a parallel bilayer of H-WTe2 midway between AbA BcB and AbA CaC stacking, sites lettered from the bottom, anions in capitals
functional: r2SCAN+rVV10
remark: not checked against measurements
energy difference ΔE with respect to the AbA BcB stacking order: 17.85 meV per unit cell
interlayer separation measured between the facing planes of atoms: 3.725 Å